Formula  Space group  System  Method  Remark  Result
MgZnO2 (Pmc21) with Zr on 3.12% of the Mg sites (6.6×10²⁰ cm⁻³)  -  ordered alloy, periodic array of neutral dopants, at the undoped r2SCAN lattice  r²SCAN  the same calculation in HSE06 missed its lab check  change in the electron optical mass on including SOC (rigid bands of the undoped host filled with as many electrons) 0.0 %
NiSi2  Fm-3m, No. 225  Ru on the Si site (Ru_Si)  optB86b-vdW on r2SCAN geometries  not checked against measurements  dissolution energy of Ru with elemental bulk Ru and Si as reference states 0.07 eV
amorphous InGaZnO_x (In/Ga/Zn molar ratio 2/1/3)  -  O atom (neighbours Zn at 1.98 Å (which has 3 O), In at 2.09 Å (5 O), In at 2.18 Å (6 O), In at 2.18 Å (4 O); 2.59 Å from the defect) at an O vacancy holding one H (charge +1; as H on metal; the missing O was bonded to 2 In and 2 Zn; nearest metals Zn at 1.8 Å, In at 2.0 Å, In at 2.5 Å, Zn at 2.7 Å and In at 3.5 Å)  LAK on r2SCAN geometries  such values missed their lab check; a learned potential made the glass  C_Q(¹⁷O) -1.45 MHz; asymmetry ηQ of the quadrupole coupling tensor 0.48
Si3H8(a) → SiH3SiH2SiH2(a) + H(a) on Si-terminated Mo3Si(110) predosed to a coverage of 8.9 Cl atoms/nm²  -  1.35 nm² cell  optB88-vdW//rev-vdW-DF2  the same calculation in rev-vdW-DF2 missed its lab check on clean surfaces' barriers; the surface itself rearranges; the layer rearranges into a higher form than its reference, and a lower one may exist; an adsorbed state may be short-lived; the barrier may be too high, as the path starts above the reactants' lowest state; the saddle has no imaginary mode on a rigid slab; the barrier may be too low, as DFT didn't follow the whole path  activation energy of the reverse reaction from the separately adsorbed products 1.20 eV